{"formula": "bare β-Ga2O3(010)", "case": "surface Ga atom (bonded to 3 O, and to Cl of the adsorbate; 0.2 Å below the adsorbate-free surface's top heavy atom; one of 2 alike) beside reacted AlCl3 (split into AlCl2 (on Ga and O) and Cl (on Ga)), coverage 0.73 per nm²", "xc": "HSE06 ΔSCF on r²SCAN+rVV10 geometries", "remark": "its lab check passed, but had no case like this; the surface is metastable, as it has a lower form; other products may be lower", "Ga 2p3/2 binding energy shift relative to the substrate peak [eV]": 0.12}